First-principles data

Compound & Symmetry & Method & Remark & Result \\
\hline
In₅Sn & No. 65 & LDA & doubtful & density of electronic states g(E) within roughly 0.2 eV on either side of the Fermi level 0.427 states/eV per atom \\
F₆HgRh & No. 148 & vdW-DF-C09 & - & magnetic moment per atom 0.12 μB per atom \\